DFT results

Within r²SCAN + a Boltzmann size-effect model, V3PN [Cmcm] ((111) top surface, current along [1-10], single crystal with fully diffuse surfaces) (remark: not checked against measurements; its bulk resistivity comes from a calculation that missed its lab check; the mean free path is too short for Boltzmann transport to be reliable) is found to have a thin-film resistivity at 295 K (5 nm thick) of 110 μΩ cm, a thin-film resistivity at 295 K (10 nm thick) of 99.8 μΩ cm and a thin-film resistivity at 295 K (20 nm thick) of 94.9 μΩ cm.
W at the coincidence interface of Ru(0001) with N-terminated WC-type TaN(0001) (one solute atom per 1.01 nm², matched at 16:13 surface cells, rotated by 13.9°, TaN strained by 2.2% and 2.2%) was studied in RPBE (remark: not checked against measurements; an idealized interface, with no sites tried inside the TaN), where its segregation energy from a substitutional site in bulk Ru (negative if bound) (most stable site) equals -0.60 eV.
(CH3)3CNH2(ads) → CH3C(CH2)(CH3)NH2(ads) + H(ads) on the Ni(111) surface was studied in r²SCAN+rVV10//rev-vdW-DF2 (remark: the same calculation in rev-vdW-DF2 missed its lab check), where its activation barrier from the adsorbed reactant equals 0.80 eV and its energy of the transition state relative to the gas-phase reactant equals -0.57 eV.
Within PBEsol + defect scattering theory, off-center S on the Ti site in TiSi2 [Fddd] (a < b < c axis setting) (remark: not checked against measurements) is found to have a residual resistivity in the dilute limit (averaged over directions) of 23.8 μΩ cm per at.%.